{"formula": "HfZrCu2Si4", "sg": "#99", "case": "substitutional Ge impurity at the Si site (Ge_Si) (site 1 of 3), 1 in 16", "xc": "PET-OMAD-S (machine-learned potential)", "substitution energy [eV]": 0.18}
{"formula": "Ti2NbN3", "sg": "#139", "case": "substitutional Bi impurity at the Nb site (Bi_Nb), 1 in 5", "xc": "GGA-PBEsol", "substitution energy [eV]": 7.48}